Crystal; Space group; Method; Result
Y2CuGe3; Fmmm; r2SCAN meta-GGA; "average Bader volume of Y 16.3 Å3; average Bader volume of Cu 17.3 Å3; average Bader volume of Ge 23.1 Å3"
Ba3FeRhO6; R-3c; r2SCAN+U; "ab-plane hole mass 21 mₑ; effective mass of holes in the c direction 3.6 mₑ"
Mg2CoSn2; C2/c; r2SCAN meta-GGA; maximum local spin magnetic moment μ_spin within a sphere 1.01 Bohr magnetons
Rb2Li2P2Se6; C2/m; r2SCAN+rVV10; "magnitude of the Li quadrupole coupling constant 0.149 MHz; highest NQR transition frequency for Li 0.081 MHz; phosphorus electric field gradient (Vzz) 0.28 ×10²¹ V/m²; P-site field-gradient asymmetry parameter 0.12"